Simulation summary

With PBEsol+DMFT, we obtain for Al$_{3}$RhPd$_{2}$ (P$\bar{3}$m1, No. 164) a calculated band-gap energy of 0.00 eV. With SCAN, we obtain for HgCdK$_{2}$Sb$_{2}$ (P$\bar{6}$m2, No. 187) a calculated band-gap energy of 0.00 eV.